Compound; Space group; Theory; Remark; Energy of mixing ΔE_mix (reference states: HfTiS₄ and HfTiSe₄, both in space group C2/c) [meV per atom]
Hf2Ti2Se5S3; P1; LDA; doubtful: it includes the strain energy of another functional's geometry; 5.122